First-principles data

## Hf3TiP4 (space group P3m1), at 5 GPa
r2SCAN results
density of states N(E) averaged over approximately EF ± 0.2 eV: 0.273 states/eV per atom

## ScAuGe (space group P63mc), +1% uniaxial strain along [11-20]
MS-PBEl results
density of states N(E) averaged over approximately EF ± 0.2 eV: 0.290 states/eV per atom

## Hf3TiC4 (hafnium titanium carbide) (space group I4/mmm)
WC results
density of states N(E) averaged over approximately EF ± 0.2 eV: 0.144 states/eV per atom

## Au3Zn2Al (space group Cmmm), at 5 GPa
LDA results
density of states N(E) averaged over approximately EF ± 0.2 eV: 0.216 states/eV per atom

## NbFeNiSi2 (niobium iron nickel silicide) (space group I-4m2), on the lattice of ZrFeNiSi2
LDA results
density of states N(E) averaged over approximately EF ± 0.2 eV: 0.679 states/eV per atom

## Pd3Ge (palladium germanide) (space group Pm-3m)
mTASK results
density of states N(E) averaged over approximately EF ± 0.2 eV: 0.264 states/eV per atom
average electron speed at the Fermi level: 2.402 10⁵ m/s

## Au3Ag (space group Cmmm)
PBEsol results
density of states N(E) averaged over approximately EF ± 0.2 eV: 0.296 states/eV per atom
average electron speed at the Fermi level: 11.60 10⁵ m/s
intraband plasma frequency ωp (isotropic average): 8.622 eV
product of resistivity and electron mean free path, averaged over directions: 8.662 10⁻¹⁶ Ω m²

## Pt3Rh intermetallic (space group Pm-3m), at 2 GPa
SCAN results
density of states N(E) averaged over approximately EF ± 0.2 eV: 1.632 states/eV per atom